We ran r2SCAN+rVV10 on ordered InSbSe0.25S0.75 (Cm, #8) (remark: doubtful: it includes the strain energy of another functional's geometry) and found that its formation energy from the elements is -0.45 eV/atom.
We ran MS0 on the manganese gallium selenide Mn2Ga2Se5 (P-3m1, #164) (remark: not the ground state; doubtful: it includes the strain energy of another functional's geometry) and found that its formation energy from the elements is -0.63 eV/atom.
We ran PET-OMat-S (machine-learned potential) on intermetallic YNi4Sn6 (I-42m, #121) and found that its formation energy from the elements is -0.29 eV/atom.
We ran r2SCAN+D3(BJ) on an atomically thin sheet of ordered Hf0.8Zr0.2Se1.6Te0.4 (Cm, #8) (1L) and found that its formation energy from the elements is -1.35 eV/atom.
When intermetallic Y2FeGa6 (Fm-3m, #225) is calculated with MACE-MPA-0 (machine-learned potential), the formation energy from the elements is -0.53 eV/atom.
We ran DFT-HSE06 on the magnesium aluminum boride Mg2Al3B10 (P6/mmm, #191) and found that its formation energy from the elements is -0.15 eV/atom.
We ran r2SCAN+rVV10 on ordered Hf0.5Zr0.5S0.5Se1.5 (Cm, #8) (remark: doubtful: it includes the strain energy of another functional's geometry) and found that its formation energy from the elements is -1.64 eV/atom.
When BeSeO (P2_13, #198) is calculated with MS2 (remark: doubtful: it includes the strain energy of another functional's geometry), the formation energy from the elements is -0.74 eV/atom.
We ran DFT-HSE06 on Pd9GaSn2 (P4/mmm) and found that its formation energy from the elements is -0.65 eV/atom.
When BaRuV2O8 (P-3m1) is calculated with DFT-PBEsol, the formation energy from the elements is -2.23 eV/atom.
We ran DFT-r2SCAN on intermetallic WPt4Cu3 (I4/mmm, #139) and found that its formation energy from the elements is -0.20 eV/atom.
When Hf2VTe6 (C2/m) is calculated with rVV10, the formation energy from the elements is -0.57 eV/atom.
We ran DFT-r2SCAN on Ca3PbCu4As4F4 (I4mm, #107) and found that its formation energy from the elements is -1.68 eV/atom.
We ran PET-OMat-S (machine-learned potential) on intermetallic Rh3NiAl6 (P3m1, #156) and found that its formation energy from the elements is -0.77 eV/atom.
When ordered Pd2Al0.5Ga0.5S3 (P1, #1) is calculated with DFT-r2SCAN, the formation energy from the elements is -0.60 eV/atom.
When BaPbI (R-3m) is calculated with rev-vdW-DF2, the formation energy from the elements is -1.27 eV/atom.
We ran DFT-r2SCAN on the indium aluminum telluride InAlTe3 (R3m, #160) (remark: doubtful: it includes the strain energy of another functional's geometry) and found that its formation energy from the elements is -0.38 eV/atom.
We ran r2SCAN+rVV10 on a sheet of ZrNb2Te6 (C2/m) (1 layer) (remark: doubtful: it includes the strain energy of another functional's geometry) and found that its formation energy from the elements is -0.58 eV/atom.
We ran MACE-MPA-0 (machine-learned potential) on ordered Cs1.5K0.5AgSb0.5As0.5 (Pm, #6) and found that its formation energy from the elements is -0.38 eV/atom.
When Nb4Mn6SiGe (P-3m1) is calculated with DFT-r2SCAN, the formation energy from the elements is -0.25 eV/atom.
We ran DFT-r2SCAN on intermetallic Au2In2Bi (Cmc2_1, #36) and found that its formation energy from the elements is -0.14 eV/atom.
When CaMgAgInSe4 (I-4) is calculated with PBEsol+D3 (remark: doubtful: it includes the strain energy of another functional's geometry), the formation energy from the elements is -0.89 eV/atom.
When Cu3SbS4 (I-42m) is measured, the formation enthalpy is -200 kJ/mol (298 K, EMF). We ran PET-OMAD-S (machine-learned potential) on Cu3SbS4 (Pmn21) and found that its formation energy from the elements is -0.26 eV/atom.
When the barium vanadium fluoride BaV2F12 (P1, #1) is calculated with PET-MAD-S 1.6+D3(BJ) (machine-learned potential), the formation energy from the elements is -3.27 eV/atom.
When HfZrCN (P3m1, #156) is calculated with DFT-HSE06 (remark: doubtful: it includes the strain energy of another functional's geometry), the formation energy from the elements is -1.30 eV/atom.
When the scandium hafnium phosphide ScHfP2 (I4_1/amd, #141) is calculated with DFT-r2SCAN, the formation energy from the elements is -1.58 eV/atom.
When SrTa4O11 (P6322) is calculated with TPSS (remark: doubtful: it includes the strain energy of another functional's geometry), the formation energy from the elements is -2.96 eV/atom.
When intermetallic Cr3Pd7 (C2/m, #12) is calculated with DFT-PBEsol (remark: not the ground state), the formation energy from the elements is 0.00 eV/atom.
When the praseodymium nickel germanide PrNiGe2 (Cmcm, #63) is calculated with PET-OMat-S (machine-learned potential), the formation energy from the elements is -0.75 eV/atom.
When MgGeO3 (phase not stated) is measured, the formation enthalpy is -1208.3 kJ/mol (298 K). When magnesium metagermanate (P2_1/m, #11) is calculated with rev-vdW-DF2, the formation energy from the elements is -2.29 eV/atom.
We ran PET-OMAD-S (machine-learned potential) on the indium aluminum phosphide In5AlP6 (R3, #146) and found that its formation energy from the elements is -0.26 eV/atom.
We ran vdW-DF-C09 on SrCaSO (I4_1md, #109) and found that its formation energy from the elements is -2.68 eV/atom.